We ran r2SCAN + T-matrix and Boltzmann transport on a manganese dopant on a silicon site (MnSi) in 4H-SiC (4H polytype, quasi-cubic (k) Si site, charge +1, 2 unpaired electrons, no free-carrier scattering, averaged over directions) (remark: this method missed its lab check on dopants that give free carriers; the defect's scattering is probably a little low; leaves out scattering by the defect's spin or reorientation) and found that its critical defect concentration for a 10% drop in κ_L at 300 K is 7.2e+18 per cm³ and its critical defect concentration for a 50% drop in κ_L at 300 K is 1.4e+20 per cm³.

We ran harmonic transition-state theory on optB88-vdW//rev-vdW-DF2 on breakup of surface-bound O2 into 2 adsorbed O on CoSi2(111) terminated by Si (remark: the same calculation in rev-vdW-DF2 missed its lab check on barriers; it probably has a faster way to split; no saddle, as the path falls straight to the products; a reactant or product has no intact minimum) and found that its 300 °C reverse rate constant per site at unit coverages, log10(k/s⁻¹) is -13.9.

We ran ωB97X-D3(BJ) on gaseous RuO4⁻ (doublet, anion of: ruthenium tetroxide) and found that its r(Ru-O) (center to ligand) is 1.703 angstrom, its minimum O-Ru-O angle is 108 deg and its θ_max(O–Ru–O) is 113 deg.

When the reaction N2H4* + F* → NH2NH* + HF* on Ir(111) precovered with 11.6 F per nm² (1.03 nm² cell) is calculated with optB88-vdW//rev-vdW-DF2 (remark: the same calculation in rev-vdW-DF2 missed its lab check on clean surfaces' barriers; a lower minimum lies just before the saddle), the reaction barrier referenced to the separately adsorbed reactants is 0.68 eV.

We ran LAK on hexagonal Li5Ni3N3 (space group P-62m) (remark: not checked against measurements) and found that its product of bulk resistivity and electron mean free path for current along a, with constant mean free path is 235 ×10⁻¹⁶ Ω m², its ρ₀λ product along c (constant mean free path approximation) is 3.97 ×10⁻¹⁶ Ω m² and its directionally averaged resistivity–mean free path product, constant-λ approximation is 11.5 ×10⁻¹⁶ Ω m².

We ran DFT-HSE06 on a tellurium substitutional (TeSi) in Si (charge +1, spin 1/2, about Td symmetry, nucleus: Si with 4 Si at 2.35 to 2.36 Å, 5.76 Å from the atom with the most spin, mean of 12 alike) (remark: probably depends on the cell's size; sensitive to the k-mesh; the isotropic part lacks core polarization) and found that its ²⁹Si principal hyperfine coupling constant (smallest in magnitude) is -16.1 MHz, its middle principal silicon-29 HFC value by magnitude is -16.2 MHz and its largest-magnitude principal value of the ²⁹Si hyperfine tensor is -17.0 MHz.

When the product complex of the gas-phase reaction CoCp(CO)2 + SiH(NH2)3 → CoH(CO)2 + Si(NH2)3(cyclo[CHCHCHCHCH]) (singlet; second reactant: a molecular model of a hydride on nitride; surface modeled: silicon nitride) is calculated with ωB97X-V, the separation of the silicon and carbon atoms between which the reaction forms a bond is 1.87 angstrom and the Mayer bond order (MBO) of the Si–C bond created during the reaction is 1.00.

When an O atom (bonded to 1 In, 1 Ga and 1 Zn; to 2 In, 1 Ga and 1 Zn without the defect; 2.70 Å from the defect) at an O vacancy holding one H (charge -1; as H on metal; the missing O was bonded to 2 In and 2 Zn; nearest metals In at 2.1 Å, Zn at 2.2 Å, Zn at 2.3 Å, In at 2.4 Å and In at 2.8 Å) in amorphous oxide with a metal composition of In:Ga:Zn = 4:2:3 is calculated with HSE06 on r2SCAN geometries (remark: such values missed their lab check; a learned potential made the glass; it may ionize in a larger cell; metals trap two of the electrons, and in HSE06 such forms are almost never as stable as charge +1), the nuclear quadrupole coupling constant C_Q of ¹⁷O is 5.27 MHz.

When the δ-Ni2Si(100) slab in which one Si atom 3.5 Å below the Ni-terminated surface is replaced by As (axes b < a < c) is calculated with rev-vdW-DF2 (remark: this method missed its lab check on pure metals; the clean slab may be magnetic), the substitution energy of As for Si (As referenced to gas-phase AsH3 minus 3/2 H2, Si to solid Si) is 0.25 eV.

We ran rev-vdW-DF2 with spin-orbit coupling on a 5-layer stack of BN in Ab Ca Bc Cb Ba stacking (sites lettered from the bottom, anions in capitals) (remark: not checked against measurements) and found that its VBM energy at 0.93 of the way from Γ to K, with the vacuum level above the slab set to zero is -5.924 eV, its VBM weight on layer 1 from the bottom is 0.00 %, its VBM weight on layer 2 from the bottom is 4 %, its VBM weight on layer 3 from the bottom is 44 %, its VBM weight on layer 4 from the bottom is 47 % and its VBM weight on layer 5 from the bottom is 5 %.

We ran DFT-r2SCAN on an O atom (bonded to 1 In, 1 Ga and 1 Zn at 1.82 to 2.05 Å) in InGaZnO4 in the amorphous phase (defect-free, quenched sample 5) (remark: such values missed their lab check; a learned potential made the glass) and found that its nuclear quadrupole coupling constant C_Q of ¹⁷O is 4.67 MHz and its EFG tensor asymmetry is 0.87.

We ran B2GP-PLYP-D3(BJ)//ωB97X-D3(BJ) on the gas-phase dissociative electron attachment e⁻ + MeSO3H → SO2(OH) + CH3⁻ (parent molecule: methanesulfonic acid) (remark: not checked against measurements) and found that its reaction threshold energy from thermochemistry at 0 K is 3.24 eV.

When the F–Se pair (neutral atoms, isolated) (lowest electronic state found, spin-unrestricted) is calculated with scalar-relativistic r2SCAN, the 2M_S at R = 0.15 Å is 1, the 2M_S at R = 0.2 Å is 1, the 2M_S at R = 0.25 Å is 1, the 2M_S at R = 0.3 Å is 1, the 2M_S at R = 0.35 Å is 1 and the 2M_S at R = 0.4 Å is 1.

We ran r2SCAN-D4//ωB97X-D3(BJ) on the gas-phase dissociative electron attachment e⁻ + AlCpMe2 → AlMe2 + Cp⁻ (remark: not checked against measurements) and found that its reaction threshold energy from thermochemistry at 0 K is 1.54 eV.

We ran dielectric-dependent range-separated hybrid r2SCAN on free-standing monolayer 1T-ZrS2 (remark: such values missed their lab check) and found that its valence band edge position relative to vacuum is -7.51 eV.

When the B–Se pair (neutral atoms, isolated) (lowest electronic state found, relative to the separate atoms) is calculated with scalar-relativistic MP2 (remark: not checked against measurements), the interatomic potential at 0.1 Å is 11781.8 eV, the interatomic potential at 0.125 Å is 8149.9 eV, the interatomic potential at 0.15 Å is 5880.5 eV, the interatomic potential at 0.2 Å is 3349.1 eV, the interatomic potential at 0.25 Å is 2104.9 eV and the interatomic potential at 0.3 Å is 1430.4 eV.

We ran r2SCAN+rVV10 on H2 adsorbed on α-cristobalite SiO2(101) with 4.9 single silanols per nm² (coverage 0.61 per nm², intact) (remark: this method missed its lab check) and found that its binding energy to the surface (negative if bound) is -0.07 eV.

When the pre-reaction complex of the gas-phase insertion NbCl5 + SiF2 → Nb(SiClF2)Cl4 (singlet) is calculated with PBE0-D3(BJ)//ωB97X-D3(BJ) (remark: not checked against measurements), the ΔH_298 with respect to the isolated reactants is -35.1 kJ/mol.

We ran HSE06 (partly with r2SCAN force constants) + T-matrix and Boltzmann transport on Sb on In's site in zinc-blende InAs (space group F-43m) (charge +2, no free-carrier scattering, 1e20 defects/cm³) (remark: the same calculation in r2SCAN missed its lab check on dopants that give free carriers; the defect's scattering is probably a little low) and found that its reduction in lattice thermal conductivity at 300 K is 19 % and its excess thermal resistivity at 300 K is 8.8 m K/kW.

We ran HSE06 (relaxed in HSE06) on O_i defect in amorphous In-Ga-Zn oxide, cation ratio In:Ga:Zn = 1:2:1 (remark: a learned potential made the glass; not checked against measurements, and a related check on crystals missed) and found that its standard deviation over sites of the effective correlation energy U is 0.45 eV.

We ran rev-vdW-DF2 on the band of the wag of NH2 bonded to Si (one mode per cell) on amorphous Si3N4 surface carrying 4.3 × 10¹⁴ NH2/cm² and 4.3 × 10¹⁴ NH/cm² (1.2 nm² cell) (remark: such values missed their lab check in r2SCAN+rVV10; one small patch, and a learned potential made the glass; less sure, as it couples to atoms that were held) and found that its ω_harm is 664 cm^-1.

When the reaction Si-C + HF → Si-F + H-C of one molecule with one Si-C bond in a-SiCN:H with 21 at.% H (modeled as Si46N32C26H28) (at one 1.88 Å bond picked as typical, with the attacked Si bonded to 4 C, and the leaving C to 1 H and 3 Si at angles of 92°, 113° and 137° to the bond, in the product) is calculated with r2SCAN+rVV10 (remark: the glass is a bond-switching model), the distance between the attacked Si and the leaving C is 2.47 angstrom, the distance between the attacked Si and the F of the molecule is 1.66 angstrom, the separation of the migrating hydrogen from the molecule-derived fluorine is 1.99 angstrom and the distance d(C–H) between the leaving and transferred atoms is 1.09 angstrom.

We ran r2SCAN+rVV10 on the reaction HfCl3* → HfCl2* + Cl* (further dissociation; following HfCl4 → HfCl3* + Cl*; the grafted Hf is bonded to two O of the surface) on bare monoclinic HfO2(-111) (1.31 nm² cell) and found that its new Cl-Hf bond length in the product is 2.78 angstrom.

When the undissociated screw dislocation in cubic AlP (space group F-43m) (Burgers vector 1/2⟨110⟩, line along ⟨110⟩, core structure: glide set, reconstructed with a double period, dipole array with cores 19 Å apart) is calculated with DFT-r2SCAN (remark: not checked against measurements), the d_min(Al-P) at the core is 2.32 angstrom, the upper limit of the aluminum–phosphorus bond lengths at the core is 2.50 angstrom, the d(P-P) at the dislocation core is 2.31 angstrom and the d(Al-Al) at the dislocation core is 2.75 angstrom.

When Li2RhGa (space group F-43m) (r2SCAN structure) is calculated with HSE06 + Boltzmann transport with a constant mean free path (remark: not checked against measurements), the three-axis-averaged transverse orbital Δρ/ρ(0) at Bℓ = 100 T nm (ℓ the mean free path) is 0.63 %, the three-axis-averaged transverse orbital Δρ/ρ(0) at Bℓ = 1000 T nm (ℓ the mean free path) is 21 %, the longitudinal orbital MR ratio [ρ(B) − ρ(0)]/ρ(0) at Bℓ = 100 T nm, three-axis mean is 0.21 % and the longitudinal orbital MR ratio [ρ(B) − ρ(0)]/ρ(0) at Bℓ = 1000 T nm, three-axis mean is 5.4 %.

We ran TASK on an O dangling bond (backed by one Si) near the interface of SiO2 on Si(001) (model 4) (3.1 Å into the amorphous SiO2 from interface 2) (remark: one site in one model; shallow levels aren't counted; a metastable neutral radical may be missing) and found that its defect charge stable across the Si bandgap is -1 e.

When aqueous-phase H2O2 oxidation of the Si-H bond in SiH3-H (3 further explicit waters, etchant at 1 mol/L, one-step oxidation) is calculated with LC-ωPBE-D3(BJ)/SMD//B3LYP-D4 (remark: this method missed its lab check), the Gibbs free energy barrier at 25 °C (largest rise from the reactants or any preceding minimum) is 159.8 kJ/mol and the per-bond log10 TST rate (rate in s⁻¹) for 1 M etchant at T = 25 °C is -15.2.

When the etch reaction MgCl2(s) + 2 THF(g) → MgCl2(THF)2(g) of bulk MgCl2 (space group R-3m) is calculated with rev-vdW-DF2//r2SCAN+rVV10 (remark: only r2SCAN+rVV10 has a lab check's verdict), the energy change of the overall reaction per etched atom is 0.16 eV.

When (3-aminopropyl)triethoxysilane adsorbed on bare Co(0001) (coverage 0.68 per nm², intact) is calculated with vdW-DF2 (remark: at best metastable, as a reacted form is lower in r2SCAN+rVV10), the d_min(N_ads-Co_surf) is 2.21 angstrom.

We ran rev-vdW-DF2 on loss of one H atom from adsorbed SiH3 to the surface, forming SiH2* and H*, on Si-terminated MoSi2(112) in the tetragonal phase (remark: not checked against measurements) and found that its reaction energy for separately adsorbed reactants and products is -0.35 eV.

When the reaction CH3NH2* → CH3* + NH2* on Mo(110) is calculated with r2SCAN+rVV10//rev-vdW-DF2 (remark: the same calculation in rev-vdW-DF2 missed its lab check; a lower path, on which other bonds change too, may exist; probably too high; only an estimate, as no saddle converged), the E_TS − E_IS, with the adsorbed reactant as initial state is 1.45 eV and the energy of the activated complex relative to the reactant in the gas phase is 0.06 eV.

We ran r2SCAN+rVV10 on polar orthorhombic (Pca21) Hf0.5Zr0.5O2 with Y on 6.25% of the cation sites and compensating vacancies on 1.56% of the O sites ((111) film at -2% biaxial strain, one quasi-random Hf15Zr15Y2O63 cell, single domain, axis 1 the long one and 3 along the polarization as counted from fluorite) (remark: not checked against measurements) and found that its second-order elastic constant C11 is 414 GPa, its second-order elastic constant C22 is 401 GPa, its second-order elastic constant C33 is 389 GPa, its second-order elastic constant C23 is 138 GPa, its second-order elastic constant C13 is 141 GPa and its second-order elastic constant C12 is 178 GPa.